First-principles data

[LDA on r2SCAN+rVV10 geometries] unsupported (100) nanosheet comprising 6 cationic layers of antipolar Pbca-ZrO2, planes indexed in a 10.1 × 5.3 × 5.1 Å lattice, strained by +1.5% along both in-plane axes, bare surfaces (remark: not checked against measurements; it may have no barrier to the lower form; only metastable): surface energy (mean of both faces, relative to the equally strained crystal) = 1.84 J/m², excess energy over the strain-free bulk monoclinic polymorph (P21/c) = 598.0 meV per cation, unsigned vacuum potential jump ΔV_vac between opposite faces = 0.00 eV
[r2SCAN+rVV10] a free-standing (112) film of 8 cation layers cut from tetragonal (P42/nmc) HfO2, indexed on a 3.6 × 3.6 × 5.2 Å cell, with 1 × (3 O replaced by 2 N) on each face per 36 Å² cell (remark: not checked against measurements; it may have no barrier to the lower form; only metastable): surface energy (mean of both faces, relative to the crystal and free NH3 and H2O at 0 K) = 4.00 J/m², energy relative to the most stable structure found for this film = 55 meV per cation, unsigned vacuum potential jump ΔV_vac between opposite faces = 0.01 eV
[PBEsol on r2SCAN+rVV10 geometries] unsupported (010) nanosheet comprising 6 cationic layers of antipolar Pbca-Hf0.5Zr0.5O2, alternating Hf/Zr planes, 2 F substituting for each of 2 O per 51 Å² per side, indexed to a 10.0 × 5.2 × 5.1 Å cell (remark: not checked against measurements): surface energy (mean of both faces, relative to the crystal and free HF and H2O at 0 K) = -0.01 J/m², energy above the monoclinic bulk (space group P21/c), with HF and H2O referenced to the free molecules at 0 K = 37.2 meV per cation, bulk energy of the parent phase with respect to monoclinic P21/c bulk = 40.9 meV per cation, unsigned vacuum potential jump ΔV_vac between opposite faces = 0.16 eV
[LDA on r2SCAN+rVV10 geometries] a free-standing (101) film of 6 cation layers cut from rutile (P42/mnm) GeO2, 2×1 cell, with 2 × (O added as a peroxide) on each face per 46 Å² cell (remark: not checked against measurements): surface energy (mean of both faces, relative to the crystal and free O2 at 0 K) = 2.03 J/m², energy relative to bulk rutile (P42/mnm) and isolated O2 at 0 K = 489.0 meV per cation, chemisorption energy per O from O2 as a peroxo species on the bare film (negative when favoured) = 0.124 eV, unsigned vacuum potential jump ΔV_vac between opposite faces = 0.00 eV
[one-shot HSE06 on r2SCAN+rVV10 orbitals and geometries] unsupported (100) slab of rutile SnO2 (space group P42/mnm) containing 6 cation layers, 2×1 surface supercell (30 Å²), each surface carrying 1 additional O as peroxo species (remark: not checked against measurements): surface energy (mean of both faces, relative to the crystal and free O2 at 0 K) = 2.05 J/m², energy relative to bulk rutile (P42/mnm) and isolated O2 at 0 K = 647.0 meV per cation, chemisorption energy per O from O2 as a peroxo species on the bare film (negative when favoured) = 1.333 eV, Δ(E_vac − E_VBM) relative to the bare film (bulk VBM, mean of the two faces) = 0.77 eV
[LDA on r2SCAN+rVV10 geometries] isolated ZnO(0001) slab of 6 cation planes built from the P6_3mc wurtzite phase, (2×2) cell, OH⁻(ads) on the (+) face, H⁺(ads) on the (−) face, 2 of each per 36 Å² (remark: not checked against measurements): surface energy (mean of both faces, relative to the crystal and free H2O at 0 K) = 0.49 J/m², total energy referenced to the bulk P63mc wurtzite crystal and isolated H2O molecules (T = 0 K) = 92.3 meV per cation
[LDA on rescaled PBEsol geometries] Co(401) surface (space group Fm-3m), non-reconstructed, misoriented from the (100) plane (remark: not checked against measurements): surface energy = 3.41 J/m²; vs experiment: Co (Fm-3m): mean surface energy 2.282 J/m² (high temperature, near melting point)
[RPBE on rescaled PBEsol geometries] Ir (space group Fm-3m), (13 11 -1)-oriented surface, non-reconstructed, misoriented from the (110) plane (remark: not checked against measurements): surface energy = 2.65 J/m²
[PBEsol on r2SCAN+rVV10 geometries] a free-standing (100) film of 6 cation layers cut from body-centred tetragonal (P42/mnm) GaN, indexed on a 5.5 × 5.5 × 3.2 Å cell, 2×1 cell, with 4 H2O taken up on each face per 35 Å² cell (remark: the same calculation in r2SCAN+rVV10 missed its lab check): surface energy (mean of both faces, relative to the crystal and free H2O at 0 K) = -1.27 J/m², total-energy change on adsorption per H2O added to the pristine slab (negative if stabilizing) = -1.349 eV
[PBEsol on r2SCAN+rVV10 geometries] a free-standing (100) film of 6 cation layers cut from cubic (fluorite, Fm-3m) CeO2, with 1 HF taken up on each face per 29 Å² cell (remark: not checked against measurements): surface energy (mean of both faces, relative to the crystal and free HF at 0 K) = 0.48 J/m², ΔE with bulk fluorite (Fm-3m) and free HF at 0 K as references = 146.6 meV per cation, total-energy change on adsorption per HF added to the pristine slab (negative if stabilizing) = -2.132 eV
[r2SCAN+rVV10] unsupported ultrathin film of alpha-phase Al2O3 (corundum, R-3c) consisting of 12 cation layers parallel to (10-10), hkl in the 4.8 × 4.8 × 13.0 Å cell setting, O → 2 Cl substitution at a coverage of 2 per 62 Å² on each surface (remark: not checked against measurements): surface energy (mean of both faces, relative to the crystal and free HCl and H2O at 0 K) = 1.64 J/m², energy above bulk α (corundum, R-3c) plus free HCl and H2O at 0 K = 262.6 meV per cation, energy of the exchange reaction between the bare film and HCl, evolving H2O, per O replaced by 2 Cl (negative if exothermic) = -1.959 eV, unsigned vacuum potential jump ΔV_vac between opposite faces = 0.00 eV
[LDA on r2SCAN+rVV10 geometries] unsupported (001) slab of rutile TiO2 (space group P42/mnm) containing 10 cation layers, 4 × (one O → 2 F) per face, 2×2 cell, 84 Å² (remark: not checked against measurements): surface energy (mean of both faces, relative to the crystal and free HF and H2O at 0 K) = -0.10 J/m², energy of the exchange reaction between the bare film and HF, evolving H2O, per O replaced by 2 F (negative if exothermic) = -2.213 eV, unsigned vacuum potential jump ΔV_vac between opposite faces = 0.02 eV